Q: What does HSE06 ΔSCF on r2SCAN+rVV10 geometries give for a surface Si atom (bonded to Si and Ge, and to F and N of the adsorbate; 0.4 Å below the adsorbate-free surface's top heavy atom) beside reacted NF3 (split into FN (on Ge and Si), F (on Si) and F (on Ge)) on p(2×2) asymmetric-dimer phase of clean Si0.5Ge0.5(100) (surface coverage 0.82 nm⁻²) (remark: one random arrangement of the alloy; other products may be lower)?
A: The Si 2p3/2 core ionization energy (relative to the vacuum level of the surface with no adsorbate, calibrated using one experimental peak) is 105.53 eV and the Si 2p3/2 chemical shift referenced to the substrate's own Si 2p3/2 line is 1.31 eV.